Compound; Space group; Theory; Result
Ru3Ta2Mg; P4/mmm; r2SCAN meta-GGA; "average Bader charge of Mg 1.58 e; average Bader charge of Ta 1.33 e; average Bader charge of Ru -1.41 e"
Al2La3Si3; Cmcm; r2SCAN meta-GGA; "average Bader charge of La 1.31 e; average Bader charge of Al 0.83 e; average Bader charge of Si -1.86 e"
Al2Rh3Zr; P4/mmm; r2SCAN meta-GGA; "average Bader charge of Zr 1.51 e; average Bader charge of Rh -1.85 e; average Bader charge of Al 2.02 e"
Ca5YGa6; Immm; r2SCAN meta-GGA; "average Bader charge of Ca 1.30 e; average Bader charge of Y 1.49 e; average Bader charge of Ga -1.33 e"
Cu2Sb3; R-3c; r2SCAN meta-GGA; "average Bader charge of Cu -0.08 e; average Bader charge of Sb 0.05 e"
ScBi2Tl3Te6; C2/m; r²SCAN+rVV10; "average Bader charge of Tl 0.46 e; average Bader charge of Bi 0.84 e; average Bader charge of Sc 1.70 e; average Bader charge of Te -0.79 e"
Be2MgK2Se4; C2/m; r2SCAN meta-GGA; "average Bader charge of K 0.81 e; average Bader charge of Mg 1.68 e; average Bader charge of Be 1.64 e; average Bader charge of Se -1.64 e"
AuS3O9F3; P2_1/c; r²SCAN+rVV10; "average Bader charge of Au 1.38 e; average Bader charge of S 4.04 e; average Bader charge of O -1.26 e; average Bader charge of F -0.71 e"
Al5Au3Zr2; Cmc2_1; r2SCAN meta-GGA; "average Bader charge of Zr 1.46 e; average Bader charge of Au -3.43 e; average Bader charge of Al 1.47 e"
La2OBr3; C2/m; r²SCAN+rVV10; "average Bader charge of La 1.82 e; average Bader charge of O -1.39 e; average Bader charge of Br -0.71 e"
C3H9NO3S; P2_12_12_1; r²SCAN+rVV10; "average Bader charge of C 0.13 e; average Bader charge of H 0.18 e; average Bader charge of O -1.42 e; average Bader charge of N -1.11 e; average Bader charge of S 3.39 e"
CuIr3Y2Ge4; P-4m2; r2SCAN meta-GGA; "average Bader charge of Y 1.81 e; average Bader charge of Ir -1.39 e; average Bader charge of Cu -0.02 e; average Bader charge of Ge 0.15 e"
Ga4PdNiSc2; Amm2; r2SCAN meta-GGA; "average Bader charge of Sc 1.57 e; average Bader charge of Ni -0.86 e; average Bader charge of Pd -1.29 e; average Bader charge of Ga -0.25 e"
Pd3IrB2; C2/m; r2SCAN meta-GGA; "average Bader charge of Ir -0.44 e; average Bader charge of Pd -0.06 e; average Bader charge of B 0.31 e"
Ag2Br4Cl; C2/m; r²SCAN+rVV10; "average Bader charge of Ag 0.62 e; average Bader charge of Br -0.20 e; average Bader charge of Cl -0.44 e"
ordered Zr0.5Ti0.5I3; C2/m; r²SCAN+U+rVV10; "average Bader charge of Zr 1.97 e; average Bader charge of Ti 1.42 e; average Bader charge of I -0.56 e"
GaMnSe3; C2/m; r²SCAN+rVV10; "average Bader charge of Mn 1.15 e; average Bader charge of Ga 1.05 e; average Bader charge of Se -0.73 e"
Na2Pr4O2Cl9; P21/m; r2SCAN meta-GGA; "average Bader charge of Na 0.90 e; average Bader charge of Pr 2.04 e; average Bader charge of O -1.39 e; average Bader charge of Cl -0.80 e"
Rh2CoTe6; C2/m; r²SCAN+rVV10; "average Bader charge of Co 0.12 e; average Bader charge of Rh -0.24 e; average Bader charge of Te 0.06 e"
OsCeNaH6; F-43m; r2SCAN meta-GGA; "average Bader charge of Na 0.84 e; average Bader charge of Ce 1.86 e; average Bader charge of Os 0.04 e; average Bader charge of H -0.46 e"
Rb2PdI6O18; R-3; r2SCAN meta-GGA; "average Bader charge of Rb 0.90 e; average Bader charge of Pd 1.58 e; average Bader charge of I 2.68 e; average Bader charge of O -1.08 e"
Ti5N2; C2/c; r2SCAN meta-GGA; "average Bader charge of Ti 0.81 e; average Bader charge of N -2.02 e"
SnPtSr2O6; P2_1/c; r2SCAN meta-GGA; "average Bader charge of Sr 1.63 e; average Bader charge of Pt 1.63 e; average Bader charge of Sn 2.56 e; average Bader charge of O -1.24 e"
K2RbTeF; P4/mmm; r²SCAN+rVV10; "average Bader charge of Rb 0.78 e; average Bader charge of K 0.81 e; average Bader charge of Te -1.52 e; average Bader charge of F -0.88 e"